## monoclinic MoSe4Ta in Pm, nanosheet, 1-layer slab
r2SCAN+D3(BJ) results
work function: 5.60 eV

## Ni4PdAl3 in P4/mmm
r2SCAN meta-GGA results
volume: 12.0 Å³ per atom

## Mn2Ni5Ge in Pbam, Zn substituting for Ni (site 3 of 3), 1 in 20
r2SCAN meta-GGA results
substitution energy: 0.24 eV

## GdY3Sc4O12 in Pm
r2SCAN meta-GGA results
Poisson's ratio (Hill average): 0.285
longitudinal speed of sound in a polycrystal: 7.440 km/s
transverse speed of sound in a polycrystal: 4.077 km/s
elastic Debye temperature: 586.1 K

## Cs2Li3Br5 in C2/m, Se substituting for Br (4-fold site), 1 in 15
DFT-LDA results
net spin moment of the cell: 1 μB
largest spin moment on one atom: 0.420 μB

## BeZnTeSe in Pmc21
HSE06+BSE results
refractive index at 589 nm with excitons: 2.913

## tetragonal ordered Mg0.5Zn0.5O in P-4m2
evGW0@r2SCAN results
theoretical widest gap near the Fermi level: 4.176 eV
theoretical gap between filled and empty levels: 4.176 eV
measured: Mg0.5Zn0.5O (alloy): band gap = 4.5 eV (film)

## rhombohedral Ag2In4LaPd in R-3m, neutral Ag_Pd defect, 32-atom supercell
r2SCAN meta-GGA results
mean outward shift of the defect site's first shell of neighbours: 0.103 Å
largest shift of a host atom: 0.278 Å

## orthorhombic ordered Zr2PtPdAl0.5Ga1.5 in Imm2
PET-OMAD-S (machine-learned potential) results
energy of formation: -0.87 eV per atom

## tetragonal GaSbZr4 in P4/mcc, Al_Ga defect, 1 out of 4
PET-OMAD-S (machine-learned potential) results
substitution energy: 0.59 eV

## monoclinic Ge4Si5Sn3 in Cm, neutral V_Sn defect (next to 2 Ge and 2 Si), 24-atom supercell, referenced to the pure elements
HSE06 hybrid DFT results
remark: doubtful: it includes the strain energy of another functional's geometry
defect formation energy: 2.00 eV

## monoclinic MgO4W in C2/c
PET-OMat-S+D3(BJ) (machine-learned potential) results
lowest optical phonon at the zone centre (negative if imaginary): 89.16 cm⁻¹